First-principles data

Within r²SCAN+rVV10, a P atom (in Cl2P; bonded to 2 Cl, and to Si of the surface) of reacted PCl3 (split into Cl2P (on Si) and Cl (on Si)) on silicon (100) surface (2×1) whose dimers each carry one hydrogen atom and one OH group, with all the groups on the same side of the row (coverage 0.85 per nm²) (remark: the surface is metastable, as it has a lower form; other products may be lower) is found to have a smallest bonded P–Cl distance of 2.08 Å, a length of the longest phosphorus–chlorine bond of 2.10 Å, an adsorbate–substrate bond distance d(P–Si) of 2.32 Å and a z − z(top heavy atom of the adsorbate-free surface) of 0.8 Å.